reaction HCOOH* → HCO* + OH* on Ru(0001) precovered with 3.1 Me-amd per nm², 1.59 nm² cell, Me-amd: N,N'-dimethylacetamidinate | RPBE//rev-vdW-DF2 (remark: it binds differently on the clean surface; the clean surface's cell may differ in width) | change in apparent activation energy relative to the clean surface, both measured from the gas phase 1.32 eV
reaction AlH3(N(CH3)3)* → AlH3* + N(CH3)3* on Al/Sc-terminated Al3Sc(111) precovered with 2.5 acac per nm², 2.03 nm² cell, acac: acetylacetonate | r2SCAN+rVV10//rev-vdW-DF2 (remark: the same calculation in rev-vdW-DF2 missed its lab check on clean surfaces' barriers; the barrier may be too high, as the path starts above the reactants' lowest state; the clean surface's cell may differ in width) | change in apparent activation energy relative to the clean surface, both measured from the gas phase 1.39 eV
reaction SiCH3* → CH3* + Si* on Si-terminated IrSi(011) (axes b < a < c) precovered with 12.7 Si per nm², surface cell area 1.57 nm² | rev-vdW-DF2 (remark: this method missed its lab check on clean surfaces' barriers) | change in apparent activation energy relative to the clean surface, both measured from the gas phase 0.91 eV
the reaction SiH3Cl* → SiH3* + Cl* on Si-terminated TaSi2(10-12) precovered with 9.2 Cl per nm², 1.53 nm² cell | r2SCAN+rVV10//rev-vdW-DF2 (remark: the same calculation in rev-vdW-DF2 missed its lab check on clean surfaces' barriers; the layer has a lower arrangement that the search missed; the barrier may be too high, as the path starts above the reactants' lowest state; the surface itself rearranges; counts from the reactant's rearranged layer; the top may be too high, as its layer is in a higher form than the reactant's; may include a further rebuilding of the surface; the layer is metastable; it binds differently on the clean surface) | change in apparent activation energy relative to the clean surface, both measured from the gas phase 3.49 eV
reaction Rh(acac)(cod)* → Rh(cod)* + acac* on Rh(111) precovered with 15.9 Zn per nm², 1.57 nm² cell, acac: acetylacetonate, cod: 1,5-cyclooctadiene | r2SCAN+rVV10//rev-vdW-DF2 (remark: the same calculation in rev-vdW-DF2 missed its lab check on clean surfaces' barriers; the slab's lower magnetic state isn't used; it binds differently on the clean surface; the clean surface's value is doubtful) | change in apparent activation energy relative to the clean surface, both measured from the gas phase 1.96 eV
N2H4* + Cl* → NH2NH* + HCl* over Ir(111) at an Cl precoverage of 7.8 per nm², surface cell area 1.03 nm² | optB88-vdW//rev-vdW-DF2 (remark: the same calculation in rev-vdW-DF2 missed its lab check on clean surfaces' barriers; the barrier may be too high, as the path starts above the reactants' lowest state; the layer rearranges into a higher form than its reference, and a lower one may exist; the search may have missed a lower arrangement of the layer; it binds differently on the clean surface) | change in apparent activation energy relative to the clean surface, both measured from the gas phase 0.31 eV
reaction H2* → 2 H* on Al-terminated γ-TiAl(110) precovered with 7.3 I per nm², surface cell area 1.37 nm² | optB88-vdW//rev-vdW-DF2 (remark: the same calculation in rev-vdW-DF2 missed its lab check on clean surfaces' barriers; the surface itself rearranges; counts from the reactant's rearranged layer; the search may have missed a lower arrangement of the layer; may include a further rebuilding of the surface; the saddle is mainly another motion than the bond's breaking; it binds differently on the clean surface) | change in apparent activation energy relative to the clean surface, both measured from the gas phase -0.06 eV
the reaction SiHCl3* → SiHCl2* + Cl* on Ni-terminated δ-Ni2Si(100) (axes b < a < c) precovered with 13.4 Si per nm², 1.05 nm² cell | r2SCAN+rVV10//rev-vdW-DF2 (remark: the same calculation in rev-vdW-DF2 missed its lab check on clean surfaces' barriers; it binds differently on the clean surface) | change in apparent activation energy relative to the clean surface, both measured from the gas phase 1.57 eV
the reaction HCHO* → CH2* + O* on Mo(110) precovered with 2.3 (EtCp) per nm², 1.75 nm² cell | r2SCAN+rVV10//rev-vdW-DF2 (remark: the same calculation in rev-vdW-DF2 missed its lab check on clean surfaces' barriers; the clean surface's cell may differ in width) | change in apparent activation energy relative to the clean surface, both measured from the gas phase 0.08 eV
reaction SiHCl3* → SiCl3* + H* on Si-terminated Mo3Si(110) precovered with 3.0 CO per nm², surface cell area 1.35 nm² | RPBE//rev-vdW-DF2 (remark: the clean surface's value is doubtful) | change in apparent activation energy relative to the clean surface, both measured from the gas phase 0.23 eV
reaction SiH2I2* → SiH2I* + I* on Si-terminated PtSi(011) (axes b < a < c) precovered with 4.4 PF3 per nm², surface cell area 1.58 nm² | RPBE//rev-vdW-DF2 (remark: the layer has a lower arrangement that the search missed; the surface itself rearranges; the layer rearranges into a higher form than its reference, and a lower one may exist; the search may have missed a lower arrangement of the layer; it binds differently on the clean surface) | change in apparent activation energy relative to the clean surface, both measured from the gas phase 1.61 eV
the reaction Si3H8* → SiH3SiH2SiH2* + H* on Si-terminated tetragonal WSi2(112) precovered with 12.9 O per nm², 1.24 nm² cell | optB88-vdW//rev-vdW-DF2 (remark: the same calculation in rev-vdW-DF2 missed its lab check on clean surfaces' barriers; the surface itself rearranges; may include a further rebuilding of the surface; it binds differently on the clean surface) | change in apparent activation energy relative to the clean surface, both measured from the gas phase 0.64 eV
Ni(CH2CHCH2)2* dissociation to Ni(CH2CHCH2)(CH2CHCH)* and H* on the Ni/Si-terminated NiSi(111) surface at a preadsorbed Cl coverage of 5.2 nm⁻², surface cell area 1.16 nm² | r2SCAN+rVV10//rev-vdW-DF2 (remark: the same calculation in rev-vdW-DF2 missed its lab check on clean surfaces' barriers; the barrier may be too high, as the path starts above the reactants' lowest state; the layer rearranges into a higher form than its reference, and a lower one may exist; the search may have missed a lower arrangement of the layer; it binds differently on the clean surface) | change in apparent activation energy relative to the clean surface, both measured from the gas phase 1.63 eV
surface Co(CH2CHCH2)(CO)3 splitting into Co(CH2CHCH2)(CO)2 and CO, all adsorbed, on Co/Si-terminated CoSi(100) precovered with 2.6 N(CH3)2 per nm², surface cell area 1.56 nm² | r2SCAN+rVV10//rev-vdW-DF2 (remark: the same calculation in rev-vdW-DF2 missed its lab check on clean surfaces' barriers; the slab's lower magnetic state isn't used; the clean surface's value is doubtful) | change in apparent activation energy relative to the clean surface, both measured from the gas phase 0.29 eV
the reaction Ru(C6H6)(chd)* → Ru(chd)* + C6H6* on Al-terminated RuAl(100) precovered with 4.3 C2H5 per nm², 1.61 nm² cell, chd: 1,3-cyclohexadiene | optB88-vdW//rev-vdW-DF2 (remark: the same calculation in rev-vdW-DF2 missed its lab check on clean surfaces' barriers; the barrier may be too high, as the path starts above the reactants' lowest state; the saddle has no imaginary mode on a rigid slab; the clean surface's value is doubtful) | change in apparent activation energy relative to the clean surface, both measured from the gas phase 0.36 eV
reaction MoCl4* + Si* → MoCl3* + SiCl* on Si-terminated tetragonal MoSi2(112) precovered with 16.9 Si per nm², surface cell area 1.24 nm² | r2SCAN+rVV10//rev-vdW-DF2 (remark: the same calculation in rev-vdW-DF2 missed its lab check on clean surfaces' barriers; the layer has a lower arrangement that the search missed; the surface itself rearranges; the layer rearranges into a lower form than its reference; the clean surface's value is doubtful) | change in apparent activation energy relative to the clean surface, both measured from the gas phase -0.57 eV
reaction Ti(CH3CH(CH3)O)4* → Ti(CH3CH(CH3)O)3(CH3C(CH3)O)* + H* on Si-terminated C54-TiSi2(111) precovered with 8.8 Si per nm², surface cell area 1.82 nm² | rev-vdW-DF2 (remark: this method missed its lab check on clean surfaces' barriers; the barrier may be too high, as the path starts above the reactants' lowest state; the search may have missed a lower arrangement of the layer; it binds differently on the clean surface) | change in apparent activation energy relative to the clean surface, both measured from the gas phase 0.75 eV
Co(CO)3(NO)* → Co(CO)2(NO)* + CO* step on Si-terminated CoSi2(111) already holding 2.7 N(CH3)2* per nm², surface cell area 1.12 nm² | rev-vdW-DF2 (remark: this method missed its lab check on clean surfaces' barriers; DFT didn't follow the whole path; the clean surface's value is doubtful; it binds differently on the clean surface) | change in apparent activation energy relative to the clean surface, both measured from the gas phase -0.28 eV
the reaction Nb(CH3)3Cl2* → Nb(CH3)2Cl2* + CH3* on Si-terminated NbSi2(10-12) precovered with 7.8 Cl per nm², 1.53 nm² cell | RPBE//rev-vdW-DF2 (remark: the layer has a lower arrangement that the search missed; the surface itself rearranges; DFT didn't follow the whole path; it binds differently on the clean surface) | change in apparent activation energy relative to the clean surface, both measured from the gas phase 1.09 eV
*Ta(CH3O)4 decomposition to *Ta(CH3O)3 + *CH3O over the Al-terminated (110) facet of Al3Ta already covered by 10.8 O adatoms per nm², supercell area of 1.4 nm² | optB88-vdW//rev-vdW-DF2 (remark: the same calculation in rev-vdW-DF2 missed its lab check on clean surfaces' barriers; the layer has a lower arrangement that the search missed; the barrier may be too high, as the path starts above the reactants' lowest state; the saddle has no imaginary mode on a rigid slab; the surface itself rearranges; counts from the reactant's rearranged layer; the barrier may be too low, as DFT didn't follow the whole path) | change in apparent activation energy relative to the clean surface, both measured from the gas phase -0.42 eV